Simulation summary

## cubic CaLaZnIn intermetallic [F-43m]
r2SCAN results
atomic volume: 27.9 Å^3/atom